* rhombohedral Bi2Se3 [R-3m], Sc substituting for Bi, 1 in 14: GW (G0W0 from r2SCAN) calculated largest eigenvalue gap in the neighborhood of the Fermi level 1.033 eV, calculated occupied-unoccupied gap 1.033 eV [measured: undoped Bi2Se3 (R-3m): band gap = 0.29 eV]
* hexagonal MgGdAg (10-10) [P-62m, hexagonal], 13.2 Å slab: r²SCAN (remark: not the ground state) calculated band gap 0.00 eV
* monoclinic Pd2Au16In9 [Cm, monoclinic], dopants far apart: r²SCAN mean density of states in a window of roughly ±0.4 eV centred on E_F 0.311 states/eV per atom, energy of the pair relative to the two isolated defects -0.048 eV
* trigonal LaNiIn [P31m, trigonal], Mg on the In site (Mg_In), 1 in every 9 substituted: GGA-PBEsol substitutional energy 0.65 eV
* FeCoPt [I4mm], (110) surface, 5.7 Å film: HSEsol (remark: doubtful: the cells may be in different spin or electronic states, so their differences needn't come from the stated change) mean density of states in a window of roughly ±0.2 eV centred on E_F 0.282 states/eV per atom, DOS spin polarization near E_F -21.23 %, largest on-site spin moment 3.535 μB
* cubic Ba2CaSeO6 [Fm-3m, cubic]: HSE calculated largest eigenvalue gap in the neighborhood of the Fermi level 4.481 eV, calculated occupied-unoccupied gap 4.481 eV
* rhombohedral Cd2Hg3S2Te3 (11-20) [R3m, rhombohedral], 8.8 Å slab: LDA ionization energy 5.47 eV
* orthorhombic W3ZrS6Te2 [Imm2, orthorhombic]: HSE06+D3(BJ) calculated band gap 0.00 eV
* tetragonal NiAl5 [I4/mcm, tetragonal], neutral Al antisite on the Ni site (Al_Ni), Ni-rich limit, 48-atom supercell: vdW-DF-cx (remark: doubtful: it includes the strain energy of another functional's geometry) energy of formation 3.11 eV
* tetragonal TlCuMnSe2 [I-4m2, tetragonal], In on the Mn site (In_Mn), 1 in every 5 substituted: GGA-PBEsol (remark: not the ground state) calculated occupied-unoccupied gap 0.000 eV
* La2Pt6Zn, (0001) film, about 12 Å thick (on the ordered crystal's own axes), with Ni for the outermost Pt: GGA-PBEsol average nearest-neighbor distance 2.575 Å, thickness excluding van der Waals radii 9.233 Å, nearest-neighbor distance between a substituted site and the rest of the film 2.402 Å
* tetragonal CaCoO [P42/mmc, tetragonal]: GGA-PBEsol cell parameter a 3.558 Å, unit cell dimension c 6.647 Å, calculated density 4.540 g/cm3, average nearest-neighbor distance 1.997 Å, mean interatomic distance between cobalt and its 2 nearest neighbouring atoms 1.779 Å
* monoclinic ordered PdSe0.5S1.5 [P21, monoclinic], Bi on the Se site (Bi_Se), 1 in every 4 substituted: r²SCAN mean density of states in a window of roughly ±0.4 eV centred on E_F 0.242 states/eV per atom
* Ti4Ni7Ge6 [Im-3m], Zn substituting for Ni (6-fold site), 1 in 14: GGA-PBEsol mean density of states in a window of roughly ±0.4 eV centred on E_F 0.868 states/eV per atom
* hexagonal Zr3NiCu2Al3 (10-10) [P-62m, hexagonal], 22.5 Å slab: r²SCAN mean density of states in a window of roughly ±0.2 eV centred on E_F 0.527 states/eV per atom
* tetragonal FeIn2Se4 (1 0 1) [I-42m, tetragonal], 5.1 Å slab: GGA-PBEsol E_surf 0.30 J/m²
* triclinic Al5GaP5As [P1, triclinic]: GGA-PBEsol average ε_∞ 8.886, long-wavelength index of refraction (isotropic average) 2.981
* trigonal SrYZn2Ga2 [P-3m1, trigonal]: MACE-MPA-0 (machine-learned potential) c44 33.41 GPa, Poisson's ratio (Hill) 0.197, speed of sound (longitudinal, polycrystalline) 4.257 km/s, polycrystalline transverse sound velocity 2.615 km/s, Debye temperature derived from elastic moduli 303.5 K
* orthorhombic La5Pt2Sn [Fmmm, orthorhombic], neutral Sn antisite on the Pt site (Sn_Pt) (site 2 of 2), 32-atom host supercell: rev-vdW-DF2 mean density of states in a window of roughly ±0.4 eV centred on E_F 1.078 states/eV per atom
* tetragonal LaNi9In2 (1 0 0) [P4/mbm, tetragonal], 12.3 Å slab: GGA-PBEsol E_surf 1.96 J/m²
* hexagonal Sc3Ir2In3 [P-62m, hexagonal], neutral Sc monovacancy (V_Sc), 24-atom cell, μ_i = μ_i(pure element): GGA-PBEsol (remark: doubtful) energy of formation 3.89 eV
* monoclinic MgNiF5 [C2/c, monoclinic], neutral Mg antisite on the Ni site (Mg_Ni), 28-atom host supercell: r²SCAN (remark: not the ground state) mean radial shift ⟨Δr⟩ of the defect's first neighbours (negative if inward) 0.077 Å, max. displacement of host atoms 0.263 Å
* tetragonal V8Mo3WNi4 [I4/mmm, tetragonal]: HSE12 (remark: doubtful: the cell isn't fully relaxed) calculated band gap 0.00 eV
* monoclinic ScInAlN3 [C2/c, monoclinic]: rev-vdW-DF2 (remark: doubtful: it includes the strain energy of another functional's geometry) enthalpy of formation -1.00 eV per atom
* orthorhombic YCuSi [Pmmm, orthorhombic], neutral Y monovacancy (V_Y) (next to 4 Cu and 8 Si), 24-atom cell, μ_i = μ_i(pure element): r²SCAN (remark: doubtful: it includes the strain energy of another functional's geometry) energy of formation 4.48 eV
* monoclinic Hf2TiS5Se [Cm, monoclinic], sheet, 2L: SCAN+rVV10 calculated smallest valence-to-conduction band gap at the same k-point 0.726 eV
* trigonal HfVGaN [P-3m1, trigonal], neutral Hf antisite on the Ga site (Hf_Ga), 32-atom host supercell: r²SCAN mean radial shift ⟨Δr⟩ of the defect's first neighbours (negative if inward) 0.041 Å, max. displacement of host atoms 0.110 Å
* orthorhombic Au8Ag3Ga2 [Cmmm, orthorhombic], neutral Au antisite on the Ag site (Au_Ag) (10-fold site), 26-atom cell, μ_i = μ_i(pure element): r2SCAN+SOC (remark: doubtful: it includes the strain energy of another functional's geometry) energy of formation 0.13 eV
* rhombohedral BaPdAg2Ga4 (10-10) [R-3m, rhombohedral], 3.8 Å slab: r2SCAN+D3(BJ)-ATM E_surf 0.97 J/m²
* trigonal Ta2W2S3Se5 [P3m1, trigonal], neutral W monovacancy (V_W) (site 2 of 2), 48-atom host supercell: r2SCAN-L mean density of states in a window of roughly ±0.4 eV centred on E_F 0.492 states/eV per atom
* orthorhombic Ni5Ge (0 1 0) [Cmmm, orthorhombic], 5.2 Å slab: GGA-PBEsol magnetization M 0.23 Bohr magnetons per atom
* half-Heusler ScNiSb (1 1 0) [F-43m, cubic], 10.7 Å slab: GGA-PBEsol work function Φ 3.94 eV